At the r²SCAN+rVV10 level, C12H11ClFeO in P2_1, no. 4 shows a minimum H–C interatomic distance of 1.08 Å, a minimum C–O interatomic distance of 1.22 Å, a smallest carbon–carbon separation d_min of 1.42 Å, a minimum C–Cl interatomic distance of 1.78 Å and a minimum Fe–C interatomic distance of 2.01 Å.

According to r2SCAN meta-GGA, Mn3B in Cmcm, no. 63 has a V_zz(B) of -0.37 ×10²¹ V/m², a η of the EFG at B of 0.72, a B quadrupolar coupling constant C_Q (absolute value) of 0.365 MHz and a highest-frequency B NQR line of 0.197 MHz.

According to r2SCAN meta-GGA, Ba8Pt5 in Amm2 has a mean atomic volume of 35.1 Å³ per atom.

According to r²SCAN+SOC, Hf2V3Cr in R-3m, no. 166 has a MCA constant of 4.28 MJ/m³, an E_MCA of 0.66 meV per magnetic atom, a magnetocrystalline anisotropy field μ₀H_A of 45 T, a κ (magnetic hardness) of 9.73, a BH_max limit of 11 kJ/m³ and a spin contribution to the magnetization of 0.24 T.

At the r2SCAN meta-GGA level, Ca2Rh2Ga3 in C2/m, no. 12 shows a reflectance (λ = 450 nm) of 44 %, a reflectance (λ = 550 nm) of 45 %, a reflectance (λ = 633 nm) of 50 % and a reflectance (λ = 650 nm) of 51 %.

At the r2SCAN meta-GGA level, Sc3RuCu2 in Cmmm, no. 65 shows an absorption cross section per unit volume of a small sphere in water from 400 to 700 nm of 20 μm²/μm³ and an absorption cross section per unit volume of a small sphere in water from 700 to 1350 nm of 8.8 μm²/μm³.

At the r²SCAN+rVV10 level, CdOsBr6 in C2/m, no. 12 shows a m*_e (∥ layers) of 4.3 mₑ, an electron DOS mass m_de of 7.7 mₑ, an effective density of states in the conduction band at 300 K of 5.4e+20 cm⁻³, an energy distance to the next-lowest conduction band with the same spin orientation of 0.00 eV, a hole mass of 1.8 mₑ and an in-plane m_h* of 1.3 mₑ.

At the r2SCAN meta-GGA level, Pd15P2 in R-3, no. 148 shows a minimum Pd–P interatomic distance of 2.25 Å and a smallest palladium–palladium separation d_min of 2.67 Å.

At the r2SCAN meta-GGA level, Mn2CoSn3 in Cmmm, no. 65 shows a minimum Mn–Co interatomic distance of 2.69 Å, a minimum Mn–Sn interatomic distance of 2.69 Å and a minimum Co–Sn interatomic distance of 2.73 Å.

At the r2SCAN meta-GGA level, FeNi6Pd in P4/mmm, no. 123 shows a minimum Fe–Ni interatomic distance of 2.46 Å, a smallest nickel–nickel separation d_min of 2.46 Å and a minimum Ni–Pd interatomic distance of 2.52 Å.

According to r²SCAN+SOC, K2AgAuH6 in I4/mmm, no. 139 has a hole-band spin splitting of 0.00 meV, a linear spin-splitting coefficient for holes of 0.00 eV Å, a conduction-band spin splitting of 0.00 meV and a spin-splitting coefficient α for conduction electrons of 0.00 eV Å.

According to r2SCAN meta-GGA, HfTiIrPd in F-43m, no. 216 has an average Bader volume per Hf atom of 12.7 Å3, an average Bader volume per Ti atom of 10.0 Å3, an average Bader volume per Ir atom of 24.4 Å3 and an average Bader volume per Pd atom of 19.1 Å3.